DFT results

Task: estimate the r²SCAN+rVV10//rev-vdW-DF2 result for N$_2$H$_4$* dissociation to NH$_2$NH* and H* on the Rh(111) surface with 1.9 preadsorbed EtCp ligands per nm² (slab area 1.57 × 10⁻¹⁴ cm² per cell) (remark: the same calculation in rev-vdW-DF2 missed its lab check on clean surfaces' barriers; the slab's lower magnetic state isn't used).
Answer: activation barrier relative to the adsorbed reactant 0.80 eV and reverse reaction barrier with respect to separately adsorbed products 1.22 eV

Q: What does rev-vdW-DF2 give for the surface reaction IrF$_4$_ads → IrF$_3$_ads + F_ads on single-crystal Ir(100) (remark: this method missed its lab check)?
A: The activation barrier relative to the adsorbed reactant is 0.26 eV.

Q: What does RPBE//rev-vdW-DF2 give for MoO$_2$Cl$_2$* → MoO$_2$Cl* + Cl* on Mo(321) precovered with 5.4 Si/nm² (slab area 1.11 × 10⁻¹⁴ cm² per cell) (remark: it may split as it lands; the barrier may be too high, as the path starts above the reactants' lowest state)?
A: The activation barrier relative to the adsorbed reactant is 0.47 eV.

Q: What does r²SCAN+rVV10//rev-vdW-DF2 give for the reaction Ti(N(CH3)2)2Cl2* → Ti(N(CH3)2)Cl2* + N(CH3)2* on Si-terminated C54-TiSi2(111) precovered with 17.6 Ti per nm² (slab area 1.36 × 10⁻¹⁴ cm² per cell) (remark: the same calculation in rev-vdW-DF2 missed its lab check on clean surfaces' barriers; the program warned about an electronic state; an adsorbed state may be short-lived; it may split as it lands)?
A: The activation barrier relative to the adsorbed reactant is 0.27 eV.

Q: What does r²SCAN+rVV10//rev-vdW-DF2 give for the reaction AlH3(N(CH3)3)* → AlH2(N(CH3)3)* + H* on Ru(0001) precovered with 3.1 Me-amd per nm² (1.59 nm² cell, Me-amd: N,N'-dimethylacetamidinate) (remark: the same calculation in rev-vdW-DF2 missed its lab check on clean surfaces' barriers)?
A: The activation barrier relative to the adsorbed reactant is 0.18 eV and the transition-state energy relative to the gas-phase reactant is -2.70 eV.

Q: What does RPBE//rev-vdW-DF2 give for the reaction Al(N(CH3)2)3* → Al(N(CH3)2)2* + N(CH3)2* on Al-terminated θ-CuAl2(001) precovered with 3.3 (Cp) per nm² (slab area 1.83 × 10⁻¹⁴ cm² per cell) (remark: the surface itself rearranges; the layer rearranges into a higher form than its reference, and a lower one may exist; the search may have missed a lower arrangement of the layer; the reactant is unbound in this method, so this means little)?
A: The activation barrier relative to the adsorbed reactant is 2.38 eV.

Task: estimate the RPBE//rev-vdW-DF2 result for the surface reaction SiH$_3$SiHSiH$_3$(a) → SiH$_3$SiH(a) + SiH$_3$(a) on NiSi(010) terminated by both Ni and Si atoms (cell with b < a < c) (remark: the surface itself rearranges; an adsorbate has partly split).
Answer: activation barrier relative to the adsorbed reactant 0.23 eV

Q: What does optB88-vdW//rev-vdW-DF2 give for loss of one O atom from adsorbed CH$_3$CCHC(CH$_3$)O to the surface, forming CH$_3$CCHCCH$_3$* and O*, on Al-terminated Ni$_2$Al$_3$(10-11) (remark: the same calculation in rev-vdW-DF2 missed its lab check)?
A: The activation barrier relative to the adsorbed reactant is 0.24 eV.

Q: What does RPBE//rev-vdW-DF2 give for H transfer to the surface, AlH$_3$(N(CH$_3$)$_3$)* → AlH$_2$(N(CH$_3$)$_3$)* + H*, on Al/Ru-terminated RuAl(110) (remark: it probably has a faster way to split)?
A: The activation barrier relative to the adsorbed reactant is 0.08 eV and the transition-state energy relative to the gas-phase reactant is -2.66 eV.

Task: estimate the rev-vdW-DF2 result for cyclo[CH(SiH)CHCHCHCH]* ⟶ (Cp)* + SiH* on CoSi$_2$(110) with mixed Co/Si termination (remark: this method missed its lab check).
Answer: activation barrier relative to the adsorbed reactant 0.61 eV

Q: What does optB88-vdW//rev-vdW-DF2 give for the surface reaction Al(CH$_3$CH(CH$_2$)CH$_3$)3* -> Al(CH$_3$CH(CH$_2$)CH$_3$)2* + CH$_3$CH(CH$_2$)CH$_3$* on NiAl(110) terminated by both Al and Ni, precovered with 6.1 Cl per nm² (slab area 1.64 × 10⁻¹⁴ cm² per cell) (remark: the same calculation in rev-vdW-DF2 missed its lab check on clean surfaces' barriers; the layer rearranges into a higher form than its reference, and a lower one may exist; an adsorbed state may be short-lived; it may split as it lands; the saddle has no imaginary mode on a rigid slab; the search may have missed a lower arrangement of the layer; the saddle is mainly another motion than the bond's breaking)?
A: The activation barrier relative to the adsorbed reactant is 0.37 eV.

Q: What does r²SCAN+rVV10//rev-vdW-DF2 give for Hf(NH)I* → HfI* + NH* on Hf/N-terminated HfN(100) (remark: the same calculation in rev-vdW-DF2 missed its lab check; the saddle is mainly another motion than the bond's breaking)?
A: The activation barrier relative to the adsorbed reactant is 2.82 eV.

Task: estimate the RPBE//rev-vdW-DF2 result for the reaction Al(EtCp)(CH3)2* → Al(EtCp)(CH3)* + CH3* on Al/Ir-terminated IrAl(110) (remark: an adsorbate's ring lies on the surface, and has nearly left its metal).
Answer: activation barrier relative to the adsorbed reactant 0.31 eV

Task: estimate the RPBE//rev-vdW-DF2 result for the reaction SiBrI3* → SiBrI2* + I* on Si-terminated Mo5Si3(110) (remark: the barrier may be too low, as DFT didn't follow the whole path).
Answer: activation barrier relative to the adsorbed reactant 0.35 eV and transition-state energy relative to the gas-phase reactant -0.33 eV

Task: estimate the r²SCAN+rVV10//rev-vdW-DF2 result for Si$_3$H$_8$* → SiH$_3$SiHSiH$_3$* + H* on Ru/Si-terminated CsCl-type RuSi(110) with 7.2 Cl/nm² preadsorbed (slab area 0.97 × 10⁻¹⁴ cm² per cell) (remark: the same calculation in rev-vdW-DF2 missed its lab check on clean surfaces' barriers; the surface itself rearranges; the layer rearranges into a higher form than its reference, and a lower one may exist; it may split as it lands; the barrier may be too high, as the path starts above the reactants' lowest state).
Answer: activation barrier relative to the adsorbed reactant 1.07 eV

Task: estimate the optB88-vdW//rev-vdW-DF2 result for the elementary step SiCl$_4$* → SiCl$_3$* + Cl* on the Si termination of tetragonal MoSi$_2$(112) at 14.5 nm⁻² F precoverage (slab area 1.24 × 10⁻¹⁴ cm² per cell) (remark: the same calculation in rev-vdW-DF2 missed its lab check on clean surfaces' barriers; the surface itself rearranges; the layer has a lower arrangement that the search missed; the saddle has no imaginary mode on a rigid slab; may include a further rebuilding of the surface; the saddle is mainly another motion than the bond's breaking).
Answer: activation barrier relative to the adsorbed reactant 3.01 eV